Calculated properties

crystal & symmetry & case & method & remark & ionization energy [eV] \\
\hline
silver selenide Ag$_{2}$Se & No. 62 & (0 1 0) surface plane, 9.6 Å film & DFT-r2SCAN & - & 5.5 \\
nickel oxide NiO$_{2}$ & - & fluorine-for-oxygen substitution in a sheet, 1 in 24 & DFT-PBEsol & - & 7.1 \\
BiSnSbTe$_{4}$ & - & neutral tin on the antimony site in a sheet, 28-atom cell & HISS & doubtful & 5.3 \\
ordered Hf$_{0.5}$Zr$_{0.5}$SSe & No. 8 & free-standing 2D crystal, 2 layers & r2SCAN+D3(BJ) & doubtful & 6.2 \\
ordered ZnSe$_{0.4}$Te$_{0.6}$(1 0 0) & No. 44 & 6.3 Å film & HSE12+SOC & - & 6.0 \\
CsK2At3 & P-3m1 & (11-20) surface, 10.4 Å film & DFT-HSE06 & - & 5.7 \\
Na$_{5}$HCl$_{4}$(1 0 0) & No. 139 & 3.9 Å film & WC & - & 5.1 \\
Cs2Ga2As2O & - & (110) film, about 8 Å thick (on the ordered crystal's own axes), with Tl for the outermost Cs & DFT-r2SCAN & - & 4.7 \\
AgBaSF(1 0 0) & No. 129 & 16.8 Å film & DFT-r2SCAN & - & 4.0 \\
monoclinic NaSbS$_{2}$(0 0 1) & No. 15 & 8.5 Å film & DFT (LDA) & - & 4.9 \\
gallium tin iodide Ga$_{2}$SnI$_{6}$ & No. 146 & free-standing 2D crystal, 4 layers & HISS & - & 6.4 \\
Cd$_{2}$MgSe$_{2}$Te(11$\bar{2}$0) & No. 156 & 6.6 Å film & WC & - & 5.6 \\
Cd2SnS2Se & P3m1 & (11-20) surface, 4.0 Å film & SOGGA & - & 5.5 \\
ScSbSeTe$_{2}$ & No. 12 & free-standing 2D crystal, 1 layer & DFT (LDA) & - & 5.3 \\
CuAl2Se3I & Cm & (010) surface, 5.8 Å film & rev-vdW-DF2 & - & 5.0 \\
SrGe$_{2}$As$_{2}$ & No. 166 & free-standing 2D crystal, 3 layers & MGGAC & - & 4.2 \\